DFT results

the reaction Ni(cyclo[CCHCHCHCH])(NO)* → Ni(NO)* + cyclo[CCHCHCHCH]* on Ni(111) by optB88-vdW//rev-vdW-DF2 (remark: the same calculation in rev-vdW-DF2 missed its lab check; a ligand is bound by another atom than usual; close to its periodic image, so may depend on the cell's size) -> activation barrier from the adsorbed reactant 1.19 eV
the gas-phase insertion TaF5 + SiH2 → Ta(SiH2F)F4 by ωB97X-D3(BJ) -> Ta-F distance (broken bond, in the product) 3.57 Å, Ta-F Mayer bond order (broken bond, in the product) 0.02, Ta-Si distance (new bond in the product) 2.62 Å, Ta-Si Mayer bond order (new bond in the product) 0.97, Si-F distance (new bond in the product) 1.61 Å, Si-F Mayer bond order (new bond in the product) 1.08
clean Ir(111), N atom (bonded to H and 2 C, and to Ir of the surface) of intact adsorbed pyrrole, θ = 0.98 nm⁻² by RPBE ΔSCF on r²SCAN+rVV10 geometries (remark: its lab check passed, but had no case like this) -> core-level N 1s binding energy (from the Fermi level, calibrated to one measured line) 400.30 eV
GaAs (F-43m) with Se on 6.25% of the As sites (1.4×10²¹ cm⁻³), periodic array of neutral dopants, at the undoped r2SCAN lattice, no spin-orbit coupling by r²SCAN (remark: not checked against measurements) -> shift of the valence band edge on doping (aligned at the host's cores) -0.137 eV, spectral weight kept by the valence band edge 97 %, share of the valence band edge on Se 3.4 %, shift of the conduction band edge on doping (aligned at the host's cores) -0.173 eV, spectral weight kept by the conduction band edge 97 %, share of the conduction band edge on Se 3.3 %
ZrO$_{2}$ in the tetragonal P42/nmc structure with Gd replacing 12.5% of the cations, charge-balanced by vacancies on 3.12% of the O sites, in-plane cell vectors of the polar phase's (111) plane scaled by 0% biaxial strain, own orientation of lowest energy, one special quasi-random Zr$_{28}$Gd$_{4}$O$_{62}$ cell by r²SCAN+rVV10 (remark: the tetragonal cell is distorted, and is tetragonal only on average) -> density 6.301 g/cm³, effective polar phonon frequency 250 cm-1
gaseous GeCl3(OMe), name: trichloro(methoxy)germane by r²SCAN-D4//ωB97X-D3(BJ) (remark: not checked against measurements) -> vertical ionization energy 10.61 eV, adiabatic ionization energy 10.01 eV, vertical electron affinity 0.25 eV, adiabatic electron affinity 1.76 eV, anion vertical detachment energy 3.30 eV
gas-phase reaction TiFCl3 → TiCl3 + F by PBE0-D3(BJ) -> Ti-F distance to the leaving ligand in the reactant 1.731 Å, total Wiberg-Mayer bond order to the leaving ligand 0.94, relaxed force constant of the bond that breaks 477 N/m, Bader charge on the leaving ligand in the reactant -0.60 e, electronic dissociation energy to unrelaxed fragments 551 kJ/mol
Si-H/NH-terminated β-Si$_{3}$N$_{4}$(0001) (6.0 and 6.0 nm⁻², respectively), butanethiol adsorbed, lateral cell area 1.50 nm², under 10 Pa of gas by transition-state theory on r²SCAN+rVV10 (remark: not checked against measurements) -> log10 of the equilibrium fractional coverage by the intact molecule, ignoring reactions (250 °C) -8.0
aqueous conversion of [Cd(OH)2(H2O)3] (distorted square pyramidal, singlet) to [Cd(OH)2(H2O)] (T-shaped, singlet), water gained or lost referenced to the liquid by ωB97M-V/SMD//B3LYP-D4 with no outer waters (remark: not checked against measurements) -> standard Gibbs energy change at 25 °C -0.1 kJ/mol
bare (100) face of TiN, reaction MoCl5 → MoCl4* + Cl* at a full inhibitor layer of methanethiol (bound by MeSH → CH3S* + ½ H2; 6.2 per nm²), lateral cell area 1.78 nm², under 10 Pa of gas by transition-state theory on rev-vdW-DF2//r²SCAN+rVV10 (remark: not checked against measurements; from a constrained structure, not a true saddle; other bonds change too; the rate leaves out the wait in a deeper state, so may be far too fast; the top may be a constrained point on the way into the layer; with estimated vibrations) -> log10 of the reverse rate constant in s⁻¹ (400 °C) 4.7
Bi on W's site in amorphous W2N, mean over sites by r²SCAN (remark: not checked against measurements; a learned potential made the glass) -> substitution energy (against bulk Bi and bulk W) 2.60 eV
reaction AlH(Cp)* → AlH* + (Cp)* on Al-terminated RuAl(100) by optB88-vdW//rev-vdW-DF2 (remark: the same calculation in rev-vdW-DF2 missed its lab check; DFT didn't follow the whole path) -> activation barrier from the adsorbed reactant 0.36 eV
amorphous HfO2 with 6.7 OH per nm², reaction O-H* + Hf(NMe2)4 → O-Hf(NMe2)3* + HNMe2 (Hf(NMe2)4 = tetrakis(dimethylamido)hafnium) at a full inhibitor layer of butylamine (bound by BuNH2 + OH* → C4H10N* + H2O; 4.2 per nm²), 1.19 nm² cell by HSE06-D3(BJ)//r²SCAN+rVV10 (remark: not checked against measurements; a surface atom is drawn up, over an unknown barrier; one patch of a glass that a learned potential made) -> reaction energy (from the separated reactants to the adsorbed products) 1.22 eV, reaction energy (from the separated reactants to the separated products) 1.09 eV
gas-phase bond fission of CBr$_{2}$I$_{2}$ yielding CBrI$_{2}$ + Br by r²SCAN-D4//ωB97X-D3(BJ) (remark: not checked against measurements) -> bond dissociation energy at 0 K 2.02 eV
amorphous In-Ga-Zn oxide (In:Ga:Zn = 3:1:2), Ga atom (bonded to 4 O; 3.30 Å from the defect) at an O vacancy (charge +2; the missing O was bonded to 2 In and 2 Zn; nearest metals Zn at 2.1 Å, In at 2.4 Å, In at 2.5 Å, Zn at 2.5 Å and In at 3.2 Å) by HSE06 on r²SCAN geometries (remark: such values missed their lab check; a learned potential made the glass; the sign means little, as η is near 1) -> quadrupole coupling C_Q of ⁷¹Ga -14.1 MHz
non-crystalline In$_{2}$O$_{3}$, In atom (bonded to 6 O at 2.09 to 2.25 Å), quenched, defect-free, sample ID 3 by LAK on r²SCAN geometries (remark: such values missed their lab check, which had only other elements; a learned potential made the glass; the sign means little, as η is near 1) -> quadrupole coupling C_Q of ¹¹⁵In 208 MHz